Fe2PtPdNi2 (space group P4/mmm)
functional: PBEsol
density of states within about 0.2 eV of the Fermi energy: 1.085 states/eV per atom
spin polarization around the Fermi energy: -58.81 %
maximum spin magnetic moment on a single atom: 2.823 μ_B

SnGeTe2 (space group R3m), sheet, 1 layer
functional: HSE06
remark: doubtful: it includes the strain energy of another functional's geometry
heat of formation: -0.08 eV atom⁻¹

TiGeO4 (space group C2/m, no. 12), (100) face, slab thickness = 4.7 Å
functional: PBEsol
computed lowest direct bandgap: 2.111 eV

In3GaTe2Se2 (space group P3m1), neutral Ga-on-Te antisite (site 2 of 4), 48-atom cell
functional: rVV10
mean radial displacement of the defect's first coordination shell (positive outward): -0.393 Å
largest displacement of a host atom: 0.554 Å

VWAs8 (space group C2, no. 5)
functional: HSE06
remark: doubtful: it includes the strain energy of another functional's geometry
energy of mixing ΔE_mix (reference states: WAs4 and VAs4, both in space group C2/c): -5.339 meV per atom

Sr4ZnIn3 (space group P4/mmm, no. 123), (110) face, slab thickness = 5.6 Å
functional: r²SCAN
E_vac − EF: 2.70 eV

Ba4PI5 (space group C2/m)
functional: optB88-vdW
remark: doubtful
electron effective mass: 0.77 m₀

La2NiN2 (space group Fmmm, no. 69)
functional: PBEsol
θD^el: 361.4 K

BaCuAs (space group P-6m2, no. 187)
functional: r²SCAN
shear modulus (VRH average): 37.44 GPa
polycrystalline Young's modulus (Hill): 92.19 GPa
elastic constant C11: 120.2 GPa
elastic constant C12: 35.53 GPa
elastic constant C13: 25.47 GPa
elastic constant C33: 104.1 GPa

Cu2SiTe3 (space group Imm2, no. 44), (100) face, slab thickness = 6.3 Å
functional: vdW-DF3-opt1
density of states within about 0.2 eV of the Fermi energy: 0.831 states/eV per atom

PtCuAl6 (space group Pmmm, no. 47)
functional: PET-OMAD-S (machine-learned potential)
bulk modulus K: 104 GPa

MnAu6Cd2 (space group C2/m, no. 12)
functional: PBEsol+DMFT
remark: not the ground state
largest persistent d-electron local moment in the paramagnet: 3.882 μ_B
largest instantaneous d-electron local moment: 3.965 μ_B

KLiAgVO4 (space group I-4, no. 82)
functional: PBE0
remark: doubtful: it includes the strain energy of another functional's geometry
energy of mixing ΔE_mix (reference states: KAg2VO4 and KLi2VO4, both in space group I-42m): -20.00 meV per atom

indium(III) nitride, chromium incorporated on the indium sublattice, 1 in every 24 substituted
functional: HSE06+SOC
remark: doubtful
total spin magnetic moment of the cell: 2.999 μ_B

Zr2Pt2Ga (space group C2/c, no. 15), (010) face, slab thickness = 5.6 Å
functional: HSE06
density of states within about 0.2 eV of the Fermi energy: 0.545 states/eV per atom

Ga3AlB4N8 (space group Cm, no. 8), neutral nitrogen-site vacancy (site 5 of 6), 32-atom supercell
functional: r²SCAN+rVV10
total spin magnetic moment of the cell: 1 μ_B
maximum spin magnetic moment on a single atom: 0.074 μ_B